CrZrCN [R3m, rhombohedral], point defect Hf_{Zr}, 25% Hf | r2SCAN meta-GGA (remark: not the ground state) | density of states within about 0.4 eV of the Fermi energy 0.267 states/eV per atom | spin polarization around the Fermi energy 59.07 % | cell spin magnetic moment 10.94 μ_B | largest local spin magnetic moment μ_spin 2.554 μ_B
Nb2Pt3 [C2/m], Au substituting for Pt (next to 8 Nb and 4 Pt), 1 in 21 | r2SCAN+rVV10 | density of states within about 0.4 eV of the Fermi energy 0.591 states/eV per atom
Ni6CuIn5 [P-6m2, hexagonal], point defect Ga_{In} (site 2 of 4), 1 in 15 | DFT (PBEsol) | density of states within about 0.4 eV of the Fermi energy 0.562 states/eV per atom
Sc2Zn3In3 [Pmmm], Nb substituting for Sc, 25% Nb | MS-PBEl | density of states within about 0.4 eV of the Fermi energy 0.357 states/eV per atom
Sc2PTe2, point defect Cl_{Te} in a sheet, 7.14% Cl | HSE06 hybrid DFT | density of states within about 0.4 eV of the Fermi energy 0.298 states/eV per atom
Ti3Fe8Al [R3m], neutral Fe vacancy (site 2 of 4), 36-atom cell | r2SCAN meta-GGA (remark: doubtful: the average over energy may be far from the value at the Fermi level itself, and can even change the other way) | density of states within about 0.4 eV of the Fermi energy 0.608 states/eV per atom
Sr2TiAlO6 [Fm-3m, cubic] | BLYP | density of states within about 0.4 eV of the Fermi energy 0.471 states/eV per atom
In7Al [Fm-3m, cubic], point defect V_{Al}^{0}, 32-atom cell | HSE06 hybrid DFT (remark: doubtful) | density of states within about 0.4 eV of the Fermi energy 0.513 states/eV per atom
Pa3As4 [I-43d, cubic], point defect Sn_{As}, 1 in 16 | r2SCAN meta-GGA | density of states within about 0.4 eV of the Fermi energy 1.681 states/eV per atom
SrMg8Zn4 [C2/m, monoclinic] | mBEEF (remark: doubtful) | density of states within about 0.4 eV of the Fermi energy 0.372 states/eV per atom
SnGe3 [R3m, rhombohedral], point defect Ge_{Sn}^{0} (site 1 of 2), 32-atom cell | DFT-LDA | density of states within about 0.4 eV of the Fermi energy 0.079 states/eV per atom
Zr3NiAuCuAl3 [P3] | HISS+SOC | density of states within about 0.4 eV of the Fermi energy 0.318 states/eV per atom